- calcium molybdenum oxide (Ca3Mo2O7) [Cc]: Boltzmann equation in r2SCAN+U (remark: without scattering by spins) ratio of maximum to minimum directional lattice thermal conductivity at 300 K from the Boltzmann transport equation with r2SCAN+U 1.30, lowest directional κ_L at 300 K (r2SCAN+U, phonon BTE) 4.29 W/(m·K), κ_l,avg at T = 300 K from r²SCAN+U 4.97 W/(m·K)